According to r2SCAN, C14 TiMn₂ has a largest atomic moment of 2.85 μB, a magnetisation of 0.00 T and a size of the spin polarisation at Fermi level of 0.00 %.
According to r2SCAN, FeCoSn₄ (#97) has a largest atomic moment of 2.53 μB, a magnetisation of 0.00 T, a size of the spin polarisation at Fermi level of 0.00 % and a lead of parallel spins over the best other order of -7 meV per magnetic atom.
According to r2SCAN, CoAs (Pnma) has a largest atomic moment of 0.38 μB, a magnetisation of 0.15 T, a size of the spin polarisation at Fermi level of 48 % and a lead of parallel spins over the best other order of 11 meV per magnetic atom.
According to r2SCAN, Co₃Pt₇ (#12) has a largest atomic moment of 2.27 μB, a magnetisation of 0.72 T, a size of the spin polarisation at Fermi level of 25 % and a lead of parallel spins over the best other order of 30 meV per magnetic atom.
At the HSE06+D3 level, Cu₂SeCl (#122) shows a largest atomic moment of 0.27 μB and a magnetisation of 0.15 T.
At the r²SCAN+rVV10 level, Bi24OsSb7S48 (P1) (remark: the magnetic order is undecided) shows a largest atomic moment of 0.46 μB, a magnetisation of 0.01 T and a lead of parallel spins over the best other order of 0.0 meV per magnetic atom.
At the r2SCAN level, Gd₃AuO₆ (#2) (remark: the magnetic order is undecided) shows a largest atomic moment of 6.86 μB, a magnetisation of 0.58 T and a lead of parallel spins over the best other order of -3 meV per magnetic atom.
At the r2SCAN level, Bi₇WSi₈O₂₈ (#1) (remark: the magnetic order is undecided) shows a largest atomic moment of 1.37 μB, a magnetisation of 0.06 T and a lead of parallel spins over the best other order of 0.0 meV per magnetic atom.